compound  space group  method  calculated minimum direct band gap [eV]
strontium indium silver selenide (SrInAgSe3)  No. 63  HSE12+SOC  1.082